{"compound": "amorphous InGaZnO4 with 6.9 OH/nm²", "system": "band of the wag of SiH2 bonded to two O (mixed with the antisymmetric Si-O stretch of O bonded to Ga and Si; one mode per cell) at the reacting site after the step O-H* + O-SiH2(NHtBu)* → (O)2SiH2* + tBuNH2 (earlier: SiH2(NHtBu)2 binds at O-H and loses NHtBu as tBuNH2), 1.2 nm² per periodic cell", "method": "rev-vdW-DF2", "remark": "such values missed their lab check in r2SCAN+rVV10; one small patch, and a learned potential made the glass; the product may have lower forms", "harmonic frequency ω [cm-1]": 899}
{"compound": "single adsorbed tantalum atom on (111)-oriented aluminum strained 1.5% in biaxial tension", "method": "transition-state theory on RPBE with r2SCAN+rVV10's prefactor", "remark": "not checked against measurements; the adatom is metastable, as it's lower once it enters or rearranges the surface; the prefactor is assumed, and may be tenfold off; only a scale, as the barrier is under 3 kT", "Γex per path for adatom exchange with a surface atom at 100 °C [s⁻¹]": 1.1e+11, "Γex per path for adatom exchange with a surface atom at 250 °C [s⁻¹]": 2.6e+11, "Γex per path for adatom exchange with a surface atom at 400 °C [s⁻¹]": 4.2e+11}